Simulation summary

* FeSe, sheet, +1% biaxial strain in its plane: DFT (PBEsol) (remark: doubtful; without LO-TO splitting) highest phonon wavenumber at q = 0 (without LO–TO splitting) 341 1/cm
* ScBi₂AlO₆ in R3, rhombohedral: LAK theoretical direct band gap 3.637 eV
* Ca₂AgSn in Amm2, orthorhombic, +2.4% biaxial strain in the (100) plane: revPBE V/N 30 Å^3/atom
* szomolnokite (H2FeSO5) in C2/c, +2.25% shear strain between [100] and [010]: r2SCAN meta-GGA (remark: not the ground state) average nearest-neighbor distance ⟨d_NN⟩ 1.375 Å, shortest O nearest-neighbour distance 0.986 Å, longest O bond length in the first coordination shell 1.770 Å
* HfSnS₂Se₂, two-dimensional (2D) nanosheet, +0.5% uniaxial strain along a shortest lattice vector: r2SCAN meta-GGA theoretical direct band gap 0.806 eV
* ordered HgS₀.₅Se₀.₅ in P3m1, trigonal: DFT (PBEsol) ρ_calc 7.829 g/cm3, average nearest-neighbor distance ⟨d_NN⟩ 2.591 Å, unit-cell edge length a 4.247 Å, c-axis lattice parameter 20.86 Å, mean Hg-site bond distance (CN = 4) 2.604 Å
* layered LiCoO2 in R-3m: DFT (PBE) theoretical direct band gap 1.062 eV
* WMoGeSi3 in Cm, +3% biaxial strain in the (001) plane: DFT-LDA theoretical bandgap energy 0.0 eV